Q: What does PBEsol+D3 give for Al2InN3 [P-3m1] ((0001) biaxial strain, ε = -1%)?
A: The m_e* is 0.36 mₑ.

Task: estimate the PBE+D3(BJ) result for AlB7N8 [Cmm2] (-1.5% [100] uniaxial strain, lateral dimensions fixed) (remark: doubtful).
Answer: m_e* 0.75 mₑ

Q: What does PBE give for BaMg2Bi2 [P-3m1]?
A: The m_e* is 0.04 mₑ.

Q: What does LDA give for CdBe2N2 [P-3m1] (lattice fixed to that of MgBe2N2)?
A: The m_e* is 0.51 mₑ.

Task: estimate the PBEsol result for TaNbO5 [P21/m] (+0.75% shear deformation between [001] and [010]).
Answer: m_e* 0.56 mₑ

Q: What does r2SCAN give for Mo2F5 [C2/c] (remark: not the ground state; doubtful)?
A: The m_e* is 1.32 mₑ.

Task: estimate the LDA result for ordered GaP0.2As0.8 [I-4].
Answer: m_e* 0.05 mₑ

Task: estimate the r²SCAN+rVV10 result for CsKY2Cd2N4 [I-42m] (+0.8% biaxial strain in the (001) plane).
Answer: m_e* 0.25 mₑ

Q: What does TPSS give for tetragonal BaTiO3 [P4mm] (+1% uniaxial strain along [001]) (remark: doubtful)?
A: The m_e* is 0.67 mₑ.
Experiment gives BaTiO3 (P4mm) an electron mass of 6.5 m_e (n-type).

Q: What does LDA give for demicheleite-(Br) (BiSBr) [Pnma] (+0.75% uniaxial deformation along [010])?
A: The m_e* is 0.36 mₑ.

Q: What does r2SCAN give for delafossite AgTaN2 [R-3m] ((0001) biaxial strain, ε = +1%)?
A: The m_e* is 0.38 mₑ.

Q: What does optB88-vdW give for ordered Ge1.5Si1.5N4 [P-6] ((0001) biaxial strain, ε = +1%)?
A: The m_e* is 0.35 mₑ.

Task: estimate the LDA (VWN) result for LiScBr4 [Cmmm] (remark: doubtful).
Answer: m_e* 1.43 mₑ

Task: estimate the PBE result for PbZnTe2 [R3m].
Answer: m_e* 0.42 mₑ

Task: estimate the PBEsol result for In4Al4As3Sb5 [Pmm2] (remark: doubtful: the gap is so narrow that the bands may be inverted).
Answer: m_e* 0.03 mₑ

Task: estimate the LDA result for Sn4Se3S5 [Cm].
Answer: m_e* 0.32 mₑ

Q: What does PBEsol give for ordered Mg0.5Zn0.5Se [P63mc]?
A: The m_e* is 0.12 mₑ.

Task: estimate the LDA result for vacancy-ordered double perovskite Cs2SnCl6 (+0.8% uniaxial deformation along [001]).
Answer: m_e* 0.43 mₑ

Task: estimate the PBE+D3 result for InGa2Al3N6 [Cm] ((010) biaxial strain, ε = +2.4%).
Answer: m_e* 0.20 mₑ

Task: estimate the PBE result for paraelectric LiNbO3.
Answer: m_e* 0.57 mₑ

Task: estimate the r2SCAN result for Mg2ScNbO6 [P4/mmm].
Answer: m_e* 0.34 mₑ

Q: What does r2SCAN give for Na3OI [Pm-3m]?
A: The m_e* is 0.30 mₑ.

Task: estimate the PBE result for Zn4InScO7 [P63/mmc].
Answer: m_e* 0.21 mₑ

Task: estimate the RPBE result for In5PS4Cl2 [Amm2] (remark: doubtful).
Answer: m_e* 0.42 mₑ